We ran LAK on r2SCAN geometries on an O atom (bonded to 1 In, 2 Ga and 1 Zn; 3.00 Å from the defect) at interstitial H (charge -1; as H on metal; nearest metals Ga at 1.6 Å, Zn at 3.0 Å, In at 3.0 Å, Zn at 3.1 Å and Ga at 3.2 Å) in amorphous InGaZnO4 (cooled at 270 K/ps) (remark: such values missed their lab check; a learned potential made the glass; usually not the lowest form at this charge; includes a lasting rearrangement of the glass) and found that its NQCC C_Q for ¹⁷O is -2.38 MHz.